Calculated properties

ωB97M-V//ωB97X-D3(BJ) predicts that the gas-phase dissociative ionization e⁻ + GaMe(NHMe) → GaMe⁺ + NHMe + 2 e⁻ (remark: not checked against measurements) has a 0 K thermochemical threshold energy of 9.55 eV.
PBE0-D3(BJ)//ωB97X-D3(BJ) predicts that the gas-phase dissociative ionization e⁻ + SiH3(NC4H8) → SiH3 + NC4H8⁺ (rearranged) + 2 e⁻ (ligand: pyrrolidino) (remark: not checked against measurements) has a 0 K thermochemical threshold energy of 8.85 eV.
ωB97M-V//ωB97X-D3(BJ) gives dissociative electron attachment to gas-phase RhBr(CO)3 yielding Rh(CO)3⁻ + Br (remark: not checked against measurements) a 0 K thermochemical threshold energy of 1.02 eV.
B2GP-PLYP-D3(BJ)//ωB97X-D3(BJ) gives the gas-phase ion-pair formation e⁻ + Y(EtCp)2 → Y(EtCp)⁺ (rearranged) + EtCp⁻ + e⁻ (remark: not checked against measurements) a 0 K thermochemical threshold energy of 7.78 eV.
CCSD(T)//ωB97X-D3(BJ) predicts that the gas-phase dissociative ionization e⁻ + Nb(NtBu)H2 → Nb(NtBu)H⁺ + H + 2 e⁻ (remark: not checked against measurements; some of this molecule's thresholds have a large triples correction) has a 0 K thermochemical threshold energy of 9.56 eV.
r2SCAN-D4//ωB97X-D3(BJ) predicts that the gas-phase dissociative ionization e⁻ + GaMeI → GaMe + I⁺ + 2 e⁻ (remark: not checked against measurements) has a 0 K thermochemical threshold energy of 12.35 eV.
r2SCAN-D4//ωB97X-D3(BJ) predicts that the gas-phase ion-pair formation e⁻ + InH2(NMe3) → InH2⁻ + NMe3⁺ + e⁻ (remark: not checked against measurements) has a 0 K thermochemical threshold energy of 6.95 eV.
B2GP-PLYP-D3(BJ)//ωB97X-D3(BJ) predicts that the gas-phase dissociative ionization e⁻ + 2-C4F8 → CF3CFCCF3⁺ (rearranged) + F + 2 e⁻ (parent molecule: (E)-octafluoro-2-butene) (remark: this method's mean absolute error is over its lab check's limit) has a 0 K thermochemical threshold energy of 13.17 eV.
CCSD(T)//ωB97X-D3(BJ) gives the gas-phase electron-impact dissociative ionization PO2H + e⁻ → O⁺ + P(O)H + 2e⁻ (remark: not checked against measurements) a 0 K thermochemical threshold energy of 19.25 eV.
B2GP-PLYP-D3(BJ)//ωB97X-D3(BJ) predicts that the fragmentation of an isolated MoO(NH2) molecule into MoO⁻ and NH2 upon electron attachment (remark: not checked against measurements; a ground state's spin is unsure) has a 0 K thermochemical threshold energy of 3.02 eV.
ωB97M-V//ωB97X-D3(BJ) gives the dissociative attachment process e + WSF4 → F⁻ + WSF3 in the gas phase (remark: not checked against measurements) a 0 K thermochemical threshold energy of 1.98 eV.
B2GP-PLYP-D3(BJ)//ωB97X-D3(BJ) predicts that the gas-phase dissociative ionization e⁻ + YMe → Y⁺ + CH3 + 2 e⁻ (remark: not checked against measurements; a ground state's spin is unsure) has a 0 K thermochemical threshold energy of 8.97 eV.